Calculated properties

- ordered Ba2ZnAs0.5P0.5Bi (Cm), +3% biaxial strain parallel to (001): PET-OMat-S+D3(BJ) (machine-learned potential) energy relative to the unstrained cell 11.02 meV/atom, mean in-plane stress, positive in tension 1.726 GPa
- AlGa2N3 (P3m1), +2.4% biaxial strain parallel to (10-10): PET-OMAD-S (machine-learned potential) energy relative to the unstrained cell 14.33 meV/atom, mean in-plane stress, positive in tension 8.416 GPa
- InOF (indium oxide fluoride) (Fddd), +0.75% biaxial strain parallel to (010): GGA-PBE energy relative to the unstrained cell 0.337 meV/atom, mean in-plane stress, positive in tension 1.383 GPa
- 21R-carborundum, -0.8% biaxial strain parallel to (0001): Vashishta (force field) energy relative to the unstrained cell 1.911 meV/atom, mean in-plane stress, positive in tension -3.773 GPa
- ordered Si0.5Ge0.5O2 (I41md), +1% [001] uniaxial strain: rigid-ion Morse (force field) energy relative to the unstrained cell 1.209 meV/atom, uniaxial stress, positive in tension 4.284 GPa
- TiSiO4 (titanium orthosilicate) (P2), +1.5% biaxial strain parallel to (100): rigid-ion Morse (force field) energy relative to the unstrained cell 1.265 meV/atom, mean in-plane stress, positive in tension 0.847 GPa
- ordered MgGe0.5Si0.5O3 (R3), +1% biaxial strain parallel to (0001): SevenNet-0 (machine-learned potential) energy relative to the unstrained cell 2.682 meV/atom, mean in-plane stress, positive in tension 4.402 GPa
- ordered HgS0.5Se0.5 (P3m1), +2% biaxial strain parallel to (0001): Stillinger-Weber (force field) energy relative to the unstrained cell 6.378 meV/atom, mean in-plane stress, positive in tension 1.894 GPa
- CaO6PbSrTi (I-4), -1.5% biaxial strain parallel to (001): GGA-PBEsol energy relative to the unstrained cell 4.634 meV/atom, mean in-plane stress, positive in tension -3.991 GPa
- CaZrO3 (calcium zirconium trioxide) (P3m1), -1% biaxial strain parallel to (0001): SevenNet-l3i5+D3(BJ) (machine-learned potential) energy relative to the unstrained cell 2.436 meV/atom, mean in-plane stress, positive in tension -3.121 GPa
- N5Sc3Y2 (R-3m), -4.5% biaxial strain parallel to (0001): PET-OMat-S (machine-learned potential) energy relative to the unstrained cell 71.84 meV/atom, mean in-plane stress, positive in tension -21.28 GPa
- ordered WS1.5Te0.5 (Imm2), -1.2% biaxial strain parallel to (010): MACE-MPA-0+D3(BJ) (machine-learned potential) energy relative to the unstrained cell 3.915 meV/atom, mean in-plane stress, positive in tension -2.711 GPa
- ordered Sn0.5Ge0.25Si0.25O2 (P2/m), -1% biaxial strain parallel to (001): MACE-MPA-0 (machine-learned potential) energy relative to the unstrained cell 2.113 meV/atom, mean in-plane stress, positive in tension -3.176 GPa
- Pb4Pt (P4/nbm), ε_biax = -2.25% in the (100) plane, all other strains zero: SevenNet-0 (machine-learned potential) energy relative to the unstrained cell 9.220 meV/atom, mean in-plane stress, positive in tension -2.420 GPa
- trigonal tellurium, -1% [1-100] uniaxial strain: PBE+D3(BJ) energy relative to the unstrained cell 0.340 meV/atom, uniaxial stress, positive in tension -0.339 GPa
- Ge2TeSe (Pmc21), -1.2% uniaxial strain along [100]: rev-vdW-DF2 (remark: doubtful) energy relative to the unstrained cell 0.512 meV/atom
- ordered In0.25Ga0.25Al0.5N (Cm), +1.6% biaxial strain parallel to (001): GGA-PBE energy relative to the unstrained cell 5.417 meV/atom, mean in-plane stress, positive in tension 4.671 GPa
- Hg3S5SeZn3 (P3m1), +2% biaxial strain parallel to (0001): GGA-PBEsol energy relative to the unstrained cell 5.392 meV/atom, mean in-plane stress, positive in tension 1.913 GPa
- ordered CoGe0.5Si0.5 (P21), +1% strain along the [010] axis, no transverse cell relaxation: GGA-PBE energy relative to the unstrained cell 1.000 meV/atom, uniaxial stress, positive in tension 2.805 GPa
- Al8CoLu2 (P4/mmm), sheared by +0.75% between the [100] and [001] axes: PET-OMAD-S (machine-learned potential) energy relative to the unstrained cell 0.197 meV/atom, shear stress 0.481 GPa
- ordered CdSe0.5Te0.5 (P3m1), +1.5% biaxial strain parallel to (0001): GGA-PBE energy relative to the unstrained cell 2.953 meV/atom, mean in-plane stress, positive in tension 1.022 GPa
- alpha-elemental tin (Fd-3m), -0.5% biaxial strain parallel to (001): GFN1-xTB (tight binding) energy relative to the unstrained cell 0.312 meV/atom, mean in-plane stress, positive in tension -0.290 GPa
- CdZnS2 (R3m), -1% biaxial strain in the (10-10) plane: PET-OMat-S (machine-learned potential) energy relative to the unstrained cell 1.514 meV/atom, mean in-plane stress, positive in tension -1.039 GPa
- CuGaIn4S8 (F-43m), ε_biax = +2% in the (111) plane, all other strains zero: PET-OMAD-S (machine-learned potential) energy relative to the unstrained cell 8.512 meV/atom, mean in-plane stress, positive in tension 3.149 GPa
- Li8VO6 (R-3), +2% biaxial strain in the (0001) plane, other dimensions held: SevenNet-0 (machine-learned potential) energy relative to the unstrained cell 4.614 meV/atom, mean in-plane stress, positive in tension 4.182 GPa
- HfZrGe2O8 (I-4), -3% uniaxial strain along [001]: GGA-PBEsol energy relative to the unstrained cell 8.681 meV/atom, uniaxial stress, positive in tension -8.926 GPa
- Al4Cu3LiO8 (C2), -1% biaxial strain parallel to (010): SevenNet-l3i5 (machine-learned potential) energy relative to the unstrained cell 1.444 meV/atom, mean in-plane stress, positive in tension -1.986 GPa
- NNbTa (P4/nmm), -0.8% [110] uniaxial strain: SevenNet-0 (machine-learned potential) energy relative to the unstrained cell 0.464 meV/atom, uniaxial stress, positive in tension -1.449 GPa
- HfZr3O8 (I-42m), +1.6% biaxial strain in the (110) plane, other dimensions held: PET-OMAD-S (machine-learned potential) energy relative to the unstrained cell 6.632 meV/atom, mean in-plane stress, positive in tension 5.656 GPa
- ordered Mg0.5Zn0.5O (P3m1), -2% biaxial strain parallel to (10-10): rigid-ion Morse (force field) energy relative to the unstrained cell 8.880 meV/atom, mean in-plane stress, positive in tension -7.917 GPa
- B4Co2FeNi (Pm), -4.5% biaxial strain parallel to (100): MACE-MPA-0 (machine-learned potential) energy relative to the unstrained cell 48.37 meV/atom, mean in-plane stress, positive in tension -23.05 GPa
- Fe6Ni5Pt (P4/mmm), -1.6% [110] uniaxial strain: PET-OMat-S (machine-learned potential) energy relative to the unstrained cell -0.063 meV/atom, uniaxial stress, positive in tension -1.182 GPa